DFT results

Compound  Case  Functional  Remark  Segregation energy from its most stable site in bulk Ru (negative if bound) [eV]
interstitial-site O at the 64° asymmetric boundary joining (8 -9 1 12) and (3 2 -5 -18) grain surfaces in Ru (hcp)  site ranked 12 of 159 from the most stable by a learned potential, 0.8 solute atoms per nm²  RPBE  not checked against measurements; the solute changed the boundary's structure  -1.93